We ran HSE06 hybrid DFT on Rb2GaScO4 (P2/m) and found that its compression modulus is 110 GPa.
We ran DFT (PBEsol) on MgHfGa2 (P4/mmm) and found that its compression modulus is 96 GPa.
When HgGaAlTe3Se (P1) is calculated with SevenNet-l3i5+D3(BJ) (machine-learned potential), the compression modulus is 32 GPa.
We ran MACE-MPA-0 (machine-learned potential) on LiAgB2Se4 (I-4) and found that its compression modulus is 64 GPa.
We ran DFT (PBEsol) on CaCo2SiGe (I4mm) and found that its compression modulus is 116 GPa.
When K2CdGeSe4 (I-42m) is calculated with DFT (PBEsol), the compression modulus is 24 GPa.
When Al6PAs4Sb (P3m1) is calculated with DFT (PBEsol), the compression modulus is 70 GPa.
We ran SevenNet-0+D3(BJ) (machine-learned potential) on Mo2O2BrCl7 (P1) and found that its compression modulus is 34 GPa.
We ran PET-OMat-S (machine-learned potential) on Y2IrCuC (P4/mmm) and found that its compression modulus is 116 GPa.
When LaAg2Au2 (Immm) is calculated with DFT (PBEsol), the compression modulus is 100 GPa.
We ran DFT (PBEsol) on RbAlSi (P-6m2) and found that its compression modulus is 33 GPa.
We ran DFT (PBEsol) on Nb4Co (I4/m) and found that its compression modulus is 196 GPa.
When LuSc3C2Cl4 (Pm) is calculated with HSE06+D3(BJ), the compression modulus is 54 GPa.
When ScRu2P2 (I4/mmm) is calculated with MACE-MPA-0 (machine-learned potential), the compression modulus is 168 GPa.
We ran DFT (PBEsol) on V5MoNi2 (P-4m2) and found that its compression modulus is 226 GPa.
When ZrCu3S4 (P-43m) is calculated with DFT (PBEsol), the compression modulus is 37 GPa.